DFT results

free-standing AlN (100) thin film of 6 cation layers (body-centred tetragonal, P42/mnm), indexing cell 5.3 × 5.3 × 3.1 Å, surface cell 2×1, HF coverage per face: 2 per 33 Å² by r²SCAN+rVV10 (remark: not checked against measurements; sensitive to the arrangement of H) -> magnitude of the vacuum-level step across the film 0.00 eV, ionisation energy change ΔIE from the bare film (bulk band-edge reference, two-face average) 2.32 eV
free-standing HfO2 slab (parent phase: non-polar orthorhombic Pbcn, orientation: (010), cation layers: 6), Miller indices referred to a 4.9 × 5.7 × 5.2 Å cell, 1 H2O adsorbed per 25 Å² surface cell on each side by r²SCAN+rVV10 (remark: not checked against measurements; it may have no barrier to the lower form; sensitive to the arrangement of H; only metastable) -> magnitude of the vacuum-level step across the film 0.00 eV, ionisation energy change ΔIE from the bare film (bulk band-edge reference, two-face average) -0.57 eV